[r2SCAN meta-GGA] Li₂B₁₀H₁₀ (P6₄22), (0001) surface, outermost layer 2 H, subsurface Li: surface energy = 0.1 J/m2
[r2SCAN meta-GGA] Ca₅MgZn₂ (I4/mcm), (001) surface, outermost layer half a plane of Mg, subsurface 2 Ca: surface energy = 0.6 J/m2